| Formula | Case | Method | Remark | Adiabatic electron affinity [eV] |
|---|---|---|---|---|
| gaseous SiCl(NCMe) | name: (acetonitrile)chlorosilicon | ωB97M-V//ωB97X-D3(BJ) | not checked against measurements | 1.48 |